Calculated properties

Calculations on a neutral Zr vacancy (V_{Zr}) (site 2 of 4) in Hf₄Zr₄CN₇ in No. 8 (relative to the pure elements, supercell of 48 atoms) with HSE (remark: doubtful: it includes the strain energy of another functional's geometry) yield an energy of formation of 2.69 eV.
With GGA-PBEsol, we obtain for a neutral Mg vacancy (site 1 of 2) in Mg3HfTi2N6 in C2/m (48-atom cell, from the pure elements) an energy of formation of 5.26 eV.
With LDA, we obtain for a neutral Zr-on-Mo antisite in ZrMoSeTe3 in P3m1 (24-atom cell, from the pure elements) an energy of formation of -1.38 eV.
Calculations on a neutral Mg vacancy (V_{Mg}) (4-fold site) in Mg₃BN₃ in No. 123 (relative to the pure elements, supercell of 56 atoms) with HSE (remark: doubtful: it includes the strain energy of another functional's geometry) yield an energy of formation of 5.31 eV.